Simulation summary

At the r²SCAN level, an O atom (bonded to 1 In and 2 Ga; 3.26 Å from the defect) at interstitial H (charge -1; as a hydroxyl; nearest metals Ga at 2.4 Å, Zn at 2.5 Å, Zn at 2.5 Å, In at 2.6 Å and In at 3.1 Å) in low-density amorphous InGaZnO4 (5.24 g/cm³) (remark: such values missed their lab check; a learned potential made the glass; metals trap two of the electrons, and in HSE06 such forms are almost never as stable as charge +1; includes a lasting rearrangement of the glass) shows a quadrupole coupling C_Q of ¹⁷O of 5.53 MHz and a field-gradient asymmetry η of 0.08.